Simulation summary

According to DFT-HSE06, tetragonal Al2Ni3PdTi2 (P-4m2, no. 115) (+1.5% shear strain between [001] and [100]) has a density of states within about 0.2 eV of the Fermi energy of 0.516 states/eV per atom, an energy difference ΔE with respect to the unstrained lattice of -0.632 meV per atom and a shear stress of 0.571 GPa.
At the vdW-DF3-opt2 level, orthorhombic BiMoAs (Cmc21, no. 36) shows a density of states within about 0.2 eV of the Fermi energy of 0.630 states/eV per atom.
At the optB86b-vdW level, hexagonal Sc2Si (P-62m, no. 189) (on the lattice of Ti2Si) shows a density of states within about 0.2 eV of the Fermi energy of 1.123 states/eV per atom.
According to optPBE-vdW, TiTa3C2P2 (P3m1) has a density of states within about 0.2 eV of the Fermi energy of 0.275 states/eV per atom.
According to DFT-r2SCAN, Au2ZnSnSeTe3 (Cm) has a density of states within about 0.2 eV of the Fermi energy of 0.116 states/eV per atom.
At the MS-B86bl level, tetragonal Ru3Nb (I4/mmm, no. 139) shows a density of states within about 0.2 eV of the Fermi energy of 1.029 states/eV per atom and a Fermi velocity averaged over the Fermi surface of 4.586 10⁵ m/s.
According to r2SCAN+SOC, orthorhombic ordered Hf0.2Zr0.8 (Immm, no. 71) (+2% biaxial strain in the (010) plane, other dimensions held) has a density of states within about 0.2 eV of the Fermi energy of 0.840 states/eV per atom, an energy difference ΔE with respect to the unstrained lattice of 13.32 meV per atom and a half-trace of the in-plane stress tensor (compression negative) of 4.418 GPa.
At the rVV10 level, trigonal WZrSeTe3 (P3m1, no. 156) shows a density of states within about 0.2 eV of the Fermi energy of 0.325 states/eV per atom, a modulus of rigidity (Hill average) of 17.49 GPa, a modulus of elasticity (Hill average) of 45.31 GPa, an elastic modulus C11 of 93.90 GPa, an elastic modulus C12 of 36.23 GPa and an elastic modulus C13 of 14.48 GPa.
At the MS1 level, SrPtSn2Si (I4mm) (on the lattice of BaPtSn2Si) shows a density of states within about 0.2 eV of the Fermi energy of 0.288 states/eV per atom.
At the BEEF-vdW level, cubic AuPt (Pm-3m, no. 221) shows a density of states within about 0.2 eV of the Fermi energy of 0.873 states/eV per atom and a Fermi velocity averaged over the Fermi surface of 4.212 10⁵ m/s.
At the DFT-PBEsol level, L10 IrV (+3.6% shear strain between [110] and [001]) shows a density of states within about 0.2 eV of the Fermi energy of 1.085 states/eV per atom, a Fermi velocity averaged over the Fermi surface of 4.453 10⁵ m/s, an energy difference ΔE with respect to the unstrained lattice of 9.076 meV per atom and a shear stress of 5.966 GPa.
According to vdW-DF-C09, Zr2Ir3Ga2 (R-3m) has a density of states within about 0.2 eV of the Fermi energy of 0.306 states/eV per atom.
According to DFT-r2SCAN, orthorhombic GaAgSr (Imm2, no. 44) has a density of states within about 0.2 eV of the Fermi energy of 0.462 states/eV per atom, a direction-averaged Drude plasma frequency of 3.478 eV and a direction-averaged ρλ of 23.43 10⁻¹⁶ Ω m².
At the optB88-vdW level, rhombohedral CuNiSr2 (R3m, no. 160) shows a density of states within about 0.2 eV of the Fermi energy of 0.695 states/eV per atom.
According to DFT (LDA), tetragonal FeIrSrB2 (I-4m2, no. 119) has a density of states within about 0.2 eV of the Fermi energy of 0.743 states/eV per atom, a spin polarization P close to the Fermi level of -27.13 % and a maximum site-projected spin moment of 0.335 Bohr magnetons.
According to DFT-HSE06, orthorhombic NbTi3 (Amm2, no. 38) has a density of states within about 0.2 eV of the Fermi energy of 1.182 states/eV per atom and a Fermi velocity averaged over the Fermi surface of 3.231 10⁵ m/s.
At the r2SCAN+rVV10 level, BaCaZnIn (F-43m) shows a density of states within about 0.2 eV of the Fermi energy of 0.665 states/eV per atom and a Fermi velocity averaged over the Fermi surface of 5.019 10⁵ m/s.
According to GAM, orthorhombic Al2GaAgIr2Ti3 (Amm2, no. 38) has a density of states within about 0.2 eV of the Fermi energy of 0.543 states/eV per atom.
According to HSE12s+SOC, α-Ti has a density of states within about 0.2 eV of the Fermi energy of 0.599 states/eV per atom and a Fermi velocity averaged over the Fermi surface of 4.031 10⁵ m/s.
According to optB86b-vdW, monoclinic TiSn2Se4Te2 (C2/m, no. 12) (at 4.5 GPa) has a density of states within about 0.2 eV of the Fermi energy of 0.418 states/eV per atom.
At the AM05 level, hcp Au (started as hcp) shows a density of states within about 0.2 eV of the Fermi energy of 0.296 states/eV per atom and a Fermi velocity averaged over the Fermi surface of 12.96 10⁵ m/s.
According to DFT-r2SCAN, Sc2FePd (P4/mmm) has a density of states within about 0.2 eV of the Fermi energy of 0.235 states/eV per atom and a Fermi velocity averaged over the Fermi surface of 5.804 10⁵ m/s.
According to DFT-HSE06, tetragonal ZnMgLa2N (P4/mmm, no. 123) (at 1.5 GPa) has a density of states within about 0.2 eV of the Fermi energy of 0.559 states/eV per atom.
At the DFT (LDA) level, tetragonal AgAu2Nb (P4/mmm, no. 123) shows a density of states within about 0.2 eV of the Fermi energy of 0.599 states/eV per atom and a Fermi velocity averaged over the Fermi surface of 5.531 10⁵ m/s.
At the r2SCAN+SOC level, hexagonal GaPtSc (P-62m, no. 189) shows a density of states within about 0.2 eV of the Fermi energy of 0.559 states/eV per atom.
At the optB86b-vdW level, tetragonal Zn2AuMg (I4/mmm, no. 139) shows a density of states within about 0.2 eV of the Fermi energy of 0.228 states/eV per atom and a Fermi velocity averaged over the Fermi surface of 10.21 10⁵ m/s.
At the N12 level, orthorhombic VTiNbSi6 (Fmm2, no. 42) shows a density of states within about 0.2 eV of the Fermi energy of 0.484 states/eV per atom.
According to PBEsol+SOC, orthorhombic Co2Sc2Mg (Immm, no. 71) (at 1.5 GPa) has a density of states within about 0.2 eV of the Fermi energy of 0.689 states/eV per atom.
At the MS1 level, orthorhombic GaNi4Y (Cmmm, no. 65) shows a density of states within about 0.2 eV of the Fermi energy of 0.566 states/eV per atom.
At the optPBE-vdW level, tetragonal AuTaHf2 (P4/mmm, no. 123) shows a density of states within about 0.2 eV of the Fermi energy of 0.906 states/eV per atom and a Fermi velocity averaged over the Fermi surface of 4.018 10⁵ m/s.
At the rev-vdW-DF2 level, hexagonal MoN (P63/mmc, no. 194) (+1% uniaxial strain along [0001], other dimensions held) shows a density of states within about 0.2 eV of the Fermi energy of 0.391 states/eV per atom, an energy difference ΔE with respect to the unstrained lattice of 2.197 meV per atom and a σ (uniaxial, tension positive) of 7.404 GPa.
At the r2SCAN+D3(BJ) level, tetragonal Ga3Ru2 (I4/mmm, no. 139) (on the lattice of Ru2Al3) shows a density of states within about 0.2 eV of the Fermi energy of 0.370 states/eV per atom.